First-principles data

NbOI₂ (space group C2) was studied in derived from perturbation theory for the dielectric response (r2SCAN), where its max. principal BEC of Nb equals 8.38 e and its refractive index for light polarised along the slowest principal axis equals 2.95.